Computed values

## amorphous oxide of In and Ga in the atomic ratio 1:1, O atom (bonded to 4 In at 2.15 to 2.23 Å), pristine structure from quench run 3
HSE06 on r²SCAN geometries results
remark: such values missed their lab check; a learned potential made the glass
C_Q (e²qQ/h) of ¹⁷O: -2.46 MHz

## second transition state in the aqueous cleavage of the Si-C bond of Si(CH2SiH3)(OH)2-CH2SiH3 (a cluster model of SiC or SiCO) by HF, 3 further explicit waters, etchant at 1 mol/L, dissociative path; at this point: 2 H transfers
B3LYP-D4/C-PCM results
silicon–carbon separation along the bond to the leaving group: 3.892 Å
imaginary frequency magnitude: 762 1/cm

## AlN(0001) fully covered by NH<sub>2</sub> and NH<sub>3</sub> in a 3:1 ratio, one per top Al site, pyridine adsorbed, supercell area 1.00 nm², p<sub>gas</sub> = 10 Pa
transition-state theory on rev-vdW-DF2//r²SCAN+rVV10 results
remark: not checked against measurements; the polar slab has an unscreened field
base-10 logarithm of the equilibrium fractional coverage of the intact adsorbate at 250 °C, without reactions: -8.2

## gaseous Ni(CO)(CNMe)⁺, doublet, cation of: carbonyl(methyl isocyanide)nickel
ωB97X-D3(BJ) results
zero-point energy E<sub>ZP</sub>: 1.522 eV

## Hf(NMe2)4 adsorbed on Si0.5Ge0.5(100), with OH on each dimer's Si and H on its Ge, on alternate sides of the row, coverage 0.82 per nm², intact
r²SCAN+rVV10 results
remark: one random arrangement of the alloy; at best metastable, as a reacted form is lower in r2SCAN+rVV10
net atoms-in-molecules (Bader) charge on the adsorbate: -0.03 e
adsorbate-induced shift of the vacuum level: -0.46 eV

## amorphous-phase InGaZnO<sub>4</sub>, 13 O atoms (those within 4 Å of the defect) at an O vacancy holding one H (charge -1; as H on metal; the missing O was bonded to 2 In and 1 Ga; nearest metals In at 1.9 Å, In at 2.5 Å, Ga at 3.1 Å, Ga at 3.7 Å and Ga at 3.8 Å)
DFT-r2SCAN results
remark: not checked against measurements; a learned potential made the glass; it may ionize in a larger cell; metals trap two of the electrons, and in HSE06 such forms are almost never as stable as charge +1; without the cell's charged background, about 0.2 eV higher per unit of positive charge
average O 1s XPS binding-energy shift (initial-state approximation, referenced to the same atoms without the defect): -0.05 eV

## PtSi in Pnma, free-standing 0.44 nm diameter [001] nanowire, 6 atoms per repeat, as Pt3Si3
DFT-r2SCAN results
fraction of bulk bonds broken in the ideal cut (bond cutoff 2.9 Å): 58 %
fraction of atoms with CN < CN_bulk in the ideal bulk-truncated structure: 100 %

## monoclinic (P21/c) ZrO2 with Ge on 3.12% of the cation sites and uncompensated vacancies on 1.56% of the O sites, stress-free, one quasi-random Zr31GeO63 cell
r²SCAN+rVV10 results
remark: not checked against measurements
calculated band gap (counting any defect levels): 2.79 eV

## substitutional Ti atom in the topmost atomic layer of the stepped Ru(10-15) surface
RPBE on rescaled rev-vdW-DF2 geometries results
remark: the same calculation in rev-vdW-DF2 missed its lab check on pure metals
substitutional formation energy E<sub>form</sub> (Ti supplied by solid titanium, Ru removed to solid ruthenium): -1.46 eV
impurity segregation energy, E(this site) − E(same site type 3.9 Å deep): -0.29 eV

## zinc-blende ZnSe in F-43m, As on Zn's site
DFT-r2SCAN results
Bader charge on As for defect charge state q = +2: 0.65 e
Bader charge on As for defect charge state q = +1: 0.65 e
Bader charge on As for defect charge state q = 0: 0.42 e
Bader charge on As for defect charge state q = -1: 0.17 e

## Ta(NH<sub>2</sub>)/ε-TaN(10-11) (N-terminated surface)
rev-vdW-DF2 results
remark: this method missed its lab check
E<sub>form</sub> (ref. Ta(s), NH<sub>3</sub>(g), H<sub>2</sub>(g)): -0.56 eV

## free-standing Hf<sub>0.5</sub>Zr<sub>0.5</sub>O<sub>2</sub> slab (parent phase: monoclinic P21/c, orientation: (111), cation layers: 5), alternating Hf and Zr planes, -3% biaxial strain, clean surfaces
r²SCAN+rVV10 results
remark: this method missed its lab check
percentage change from bulk in the separation of cation layers 1 and 2 (labelled from the surface whose vacuum level is higher): 0.2 %
percentage change from bulk in the separation of cation layers 2 and 3 (labelled from the surface whose vacuum level is higher): 1.3 %
percentage change from bulk in the separation of cation layers 3 and 4 (labelled from the surface whose vacuum level is higher): 1.2 %
percentage change from bulk in the separation of cation layers 4 and 5 (labelled from the surface whose vacuum level is higher): 0.3 %

## amorphous InGaZnO_x (In/Ga/Zn molar ratio 2/1/2), O atom (neighbours Zn at 1.95 Å (which has 4 O), In at 2.08 Å (5 O), Ga at 2.15 Å (5 O), Zn at 2.18 Å (5 O)), pristine structure from quench run 2
LAK ΔSCF on r²SCAN geometries results
remark: not checked against measurements; a learned potential made the glass
E<sub>B</sub>(O 1s) − ⟨E<sub>B</sub>(O 1s, defect-free film)⟩: -0.72 eV

## gas-phase reaction [InMe2(NEt2)]2 → 2 InMe2(NEt2)
a collision-limit estimate on r²SCAN-D4//PBE0-D3(BJ) results
remark: not checked against measurements
log10 of an upper bound on the high-pressure rate constant in s⁻¹ at 200 °C: -1.2
log10 of an upper bound on the high-pressure rate constant in s⁻¹ at 300 °C: 2.4
log10 of an upper bound on the high-pressure rate constant in s⁻¹ at 400 °C: 5.0

## vertical heterostructure of MoSe<sub>2</sub>, WSe<sub>2</sub> and MoSe<sub>2</sub> monolayers stacked AbA CaC AcA from the bottom up, stacking listed bottom to top, anions in uppercase, layers strained to a common in-plane lattice constant
r²SCAN+rVV10 results
remark: not checked against measurements
a-axis lattice constant: 3.303 Å
MoSe<sub>2</sub> layer biaxial strain: 0.01 %
WSe<sub>2</sub> layer biaxial strain: -0.02 %
E<sub>b</sub> per interface: 21.83 meV/Å²
dipole potential step (upper vacuum relative to lower vacuum): 48.4 mV
out-of-plane polarization P_2D (positive upward): 0.429 pC/m

## Ag substituting for one Nb atom at a depth of 1.2 Å in Si-terminated NbSi<sub>2</sub>(10-12)
BEEF-vdW on rescaled rev-vdW-DF2 geometries results
remark: the same calculation in rev-vdW-DF2 missed its lab check on pure metals
substitutional formation energy E<sub>form</sub> (Ag supplied by solid silver, Nb removed to solid niobium): 2.02 eV
impurity segregation energy, E(this site) − E(same site type 4.1 Å deep): -1.72 eV